First-principles data

Compound  Symmetry  Functional  Result
Al₂Ga₄Ca  Cmcm, #63  DFT-r2SCAN  quadrupole coupling size (Al) 9.46 MHz; highest NQR line (Al) 2.61 MHz
ordered Sr₂FeW₀.₅Mo₀.₅O₆  P-1, #2  r2SCAN+U  quadrupole coupling size (Mo) 5.18 MHz; highest NQR line (Mo) 1.51 MHz
Zn₂IrMgSr  P4/mmm, #123  DFT-r2SCAN  quadrupole coupling size (Mg) 21.9 MHz; highest NQR line (Mg) 6.57 MHz; field gradient Vzz (Zn) -14.0 ×10²¹ V/m²; field gradient's asymmetry (Zn) 0.09; quadrupole coupling size (Zn) 41.3 MHz; highest NQR line (Zn) 12.4 MHz
Mg8RuCu2  Immm  DFT-r2SCAN  quadrupole coupling size (Cu) 5.37 MHz; highest NQR line (Cu) 2.70 MHz
Ga₂IrSc  P2₁/m, #11  DFT-r2SCAN  quadrupole coupling size (Ga) 20.4 MHz; highest NQR line (Ga) 10.2 MHz
ordered Y₂BiSb₀.₅As₀.₅  P2/m, #10  r2SCAN+rVV10  quadrupole coupling size (As) 6.27 MHz; highest NQR line (As) 3.52 MHz
InNbS2  P-6m2  DFT-r2SCAN  quadrupole coupling size (Nb) 37.8 MHz; highest NQR line (Nb) 6.31 MHz; field gradient Vzz (S) 1.32 ×10²¹ V/m²; field gradient's asymmetry (S) 0.00; quadrupole coupling size (S) 2.22 MHz; highest NQR line (S) 1.11 MHz
thionyl chloride  P2₁/c, #14  r2SCAN+rVV10  quadrupole coupling size (O) 6.07 MHz; highest NQR line (O) 1.78 MHz
NiLa₂Sr  C2/m, #12  DFT-r2SCAN  quadrupole coupling size (La) 31.9 MHz; highest NQR line (La) 6.37 MHz; field gradient Vzz (Ni) 11.0 ×10²¹ V/m²; field gradient's asymmetry (Ni) 0.54; quadrupole coupling size (Ni) 43.2 MHz; highest NQR line (Ni) 22.6 MHz
Gd2Zn(SO4)2(TeO3)2  P-1  DFT-r2SCAN  quadrupole coupling size (Zn) 14.2 MHz; highest NQR line (Zn) 3.87 MHz; field gradient Vzz (Te) -48.9 ×10²¹ V/m²; field gradient's asymmetry (Te) 0.14; field gradient Vzz (S) 1.82 ×10²¹ V/m²; field gradient's asymmetry (S) 0.65
Ca₂Sr  I4/mmm, #139  DFT-r2SCAN  quadrupole coupling size (Ca) 0.099 MHz; highest NQR line (Ca) 0.021 MHz
aluminum tantalate  C2/m, #12  DFT-r2SCAN  quadrupole coupling size (Ta) 455 MHz; highest NQR line (Ta) 97.5 MHz
Bi₂Pd₉La  P4/mmm, #123  DFT-r2SCAN  quadrupole coupling size (Bi) 40.8 MHz; highest NQR line (Bi) 6.80 MHz
In₂ZnMgLa  I-4m2, #119  DFT-r2SCAN  quadrupole coupling size (Mg) 5.18 MHz; highest NQR line (Mg) 1.55 MHz; field gradient Vzz (Zn) -1.68 ×10²¹ V/m²; field gradient's asymmetry (Zn) 0.00; quadrupole coupling size (Zn) 4.96 MHz; highest NQR line (Zn) 1.49 MHz
CaMgMo2O8  I-4m2  DFT-r2SCAN  quadrupole coupling size (Mg) 7.03 MHz; highest NQR line (Mg) 2.11 MHz
GeV₄Se₄S₄  F-43m, #216  DFT-r2SCAN  quadrupole coupling size (S) 5.16 MHz; highest NQR line (S) 2.58 MHz
BaPd2GeSb  P4/nmm  DFT-r2SCAN  quadrupole coupling size (Ge) 40.9 MHz; highest NQR line (Ge) 6.81 MHz; field gradient Vzz (Sb) 8.67 ×10²¹ V/m²; field gradient's asymmetry (Sb) 0.00; quadrupole coupling size (Sb) 114 MHz; highest NQR line (Sb) 34.1 MHz
AlNi₂YSr₂O₇  Ima2, #46  r2SCAN+U  quadrupole coupling size (Al) 9.82 MHz; highest NQR line (Al) 2.90 MHz
Pd₄CaAs₂  Cmmm, #65  DFT-r2SCAN  quadrupole coupling size (As) 106 MHz; highest NQR line (As) 53.1 MHz
Np₂LaLiO₈  Cmmm, #65  r2SCAN+U  quadrupole coupling size (La) 47.9 MHz; highest NQR line (La) 10.1 MHz
Sn₂CoSr  Cmcm, #63  DFT-r2SCAN  quadrupole coupling size (Co) 47.2 MHz; highest NQR line (Co) 10.1 MHz; field gradient Vzz (Sn) 12.5 ×10²¹ V/m²; field gradient's asymmetry (Sn) 0.27
GaZrHf  Fmmm, #69  DFT-r2SCAN  quadrupole coupling size (Zr) 45.2 MHz; highest NQR line (Zr) 13.5 MHz; field gradient Vzz (Ga) 7.44 ×10²¹ V/m²; field gradient's asymmetry (Ga) 0.25; quadrupole coupling size (Ga) 30.7 MHz; highest NQR line (Ga) 15.5 MHz
InPd₂Ba₈  C2/m, #12  DFT-r2SCAN  quadrupole coupling size (In) 68.1 MHz; highest NQR line (In) 11.3 MHz
LaScIr2Ga2  P-3m1  DFT-r2SCAN  quadrupole coupling size (Sc) 1.01 MHz; highest NQR line (Sc) 0.216 MHz; field gradient Vzz (Ga) 12.3 ×10²¹ V/m²; field gradient's asymmetry (Ga) 0.00; quadrupole coupling size (Ga) 50.9 MHz; highest NQR line (Ga) 25.4 MHz
GaMgCsF₆  Imma, #74  DFT-r2SCAN  quadrupole coupling size (Mg) 6.67 MHz; highest NQR line (Mg) 2.00 MHz; field gradient Vzz (Ga) 4.99 ×10²¹ V/m²; field gradient's asymmetry (Ga) 0.07; quadrupole coupling size (Ga) 20.6 MHz; highest NQR line (Ga) 10.3 MHz
TaSrON₂  C2/m, #12  DFT-r2SCAN  quadrupole coupling size (Ta) 1272 MHz; highest NQR line (Ta) 263 MHz; field gradient Vzz (O) -1.92 ×10²¹ V/m²; field gradient's asymmetry (O) 0.05; quadrupole coupling size (O) 1.19 MHz; highest NQR line (O) 0.357 MHz
TiNiTe₂  Pmna, #53  r2SCAN+rVV10  quadrupole coupling size (Ti) 23.9 MHz; highest NQR line (Ti) 5.10 MHz
ScZrRhZn  P4mm  DFT-r2SCAN  quadrupole coupling size (Zr) 4.78 MHz; highest NQR line (Zr) 1.43 MHz; field gradient Vzz (Rh) -2.93 ×10²¹ V/m²; field gradient's asymmetry (Rh) 0.00; field gradient Vzz (Zn) 2.53 ×10²¹ V/m²; field gradient's asymmetry (Zn) 0.00
Mg₄Y₃Sr  P4/mmm, #123  DFT-r2SCAN  quadrupole coupling size (Mg) 1.82 MHz; highest NQR line (Mg) 0.509 MHz
PdMnBaAs₂  I-4m2, #119  DFT-r2SCAN  quadrupole coupling size (Mn) 19.5 MHz; highest NQR line (Mn) 5.60 MHz; field gradient Vzz (As) -8.50 ×10²¹ V/m²; field gradient's asymmetry (As) 0.46; quadrupole coupling size (As) 63.9 MHz; highest NQR line (As) 33.1 MHz
inverse weberite MnGaF₅·2H₂O  -  r2SCAN+U  quadrupole coupling size (Ga) 18.5 MHz; highest NQR line (Ga) 9.29 MHz; field gradient Vzz (O) -15.8 ×10²¹ V/m²; field gradient's asymmetry (O) 0.61; quadrupole coupling size (O) 9.79 MHz; highest NQR line (O) 2.76 MHz
InPtPdLa  P-6m2, #187  DFT-r2SCAN  quadrupole coupling size (In) 347 MHz; highest NQR line (In) 57.8 MHz